magnesium sulfite in No. 14; DFT-HSE06; computed direct gap E_g^dir 6.45 eV; computed fundamental gap including spin–orbit effects 6.45 eV
LaYMn4Si4 in No. 123; DFT-r2SCAN; N(E_F) 0.53 per eV per atom
Au3ZnGa in P21/m; DFT-r2SCAN; color coordinate L* 90; CIELAB red-green coordinate a* 0.00; CIE 1976 b* coordinate 3; colour coordinate C* (CIELAB) 3
molybdenum nitride trichloride in No. 2; r2SCAN+rVV10; modulus of rigidity (G) 7.5 GPa; Young's modulus (Y) 19.2 GPa; negative ratio of transverse to axial strain 0.28; density 2.93 g cm⁻³; bulk modulus −V(∂P/∂V) 13.6 GPa; elastic anisotropy index Aᵁ 2.1 [expt.: density = 2.93 g/cm³ (X-ray density)]
K3Cr2Cl7 in No. 139; r2SCAN+U+rVV10; average Bader volume per K atom 21.7 Å3; average Bader volume per Cr atom 10.7 Å3; average Bader volume per Cl atom 30.5 Å3
Ba2Au3Ga4Sb in No. 115; DFT-r2SCAN; color coordinate L* 79; CIELAB red-green coordinate a* 0.00; CIE 1976 b* coordinate 2; colour coordinate C* (CIELAB) 2
TlPdPS4 in No. 140; r2SCAN+rVV10 shifted to the HSE06 gap; computed energy difference ΔE (absorption onset minus band gap) 0.47 eV; threshold energy for direct absorption of 10 per micrometer 3.09 eV; α_dir(589 nm) 0.00 per μm; ideal solar cell efficiency for a 0.5 μm thick absorber with direct absorption only 10.7 %
Sc4GaSnN2 in No. 187; DFT-r2SCAN; modulus of rigidity (G) 81.7 GPa; Young's modulus (Y) 199 GPa; negative ratio of transverse to axial strain 0.22; density 5.04 g cm⁻³; bulk modulus −V(∂P/∂V) 118 GPa; elastic anisotropy index Aᵁ 0.01